Simulation summary

formula; space group; system; functional; result
cesium lead iodide; I4/mcm; +1.2% [100] uniaxial strain; GGA-PBEsol; "directionally averaged hole effective mass (harmonic mean) 0.184 m_0; strain energy per atom 0.196 meV per atom; longitudinal stress in uniaxial tension (+) or compression (−) 0.116 GPa"
GeSiTaTi; Pmmm; +1% [100] uniaxial strain; GGA-PBE; "DOS within ~0.2 eV of EF 0.487 states/eV per atom; strain energy per atom 0.706 meV per atom; longitudinal stress in uniaxial tension (+) or compression (−) 1.478 GPa"
AsGa2In2P3; R3m; ε_biax = -1.5% in the (0001) plane; GGA-PBEsol; "length of lattice vector a 3.971 Å; unit-cell parameter c 40.13 Å; calculated density 4.880 g/cc; mean distance to the closest neighbouring atom 2.421 Å; shortest As nearest-neighbour distance 2.434 Å; largest As–ligand distance in the first coordination shell 2.539 Å"
Chevrel phase LuMo6S8; -; ε_biax = -1.2% in the (0001) plane; PET-OMat-S (machine-learned potential); atomic volume 17.6 Å³ per atom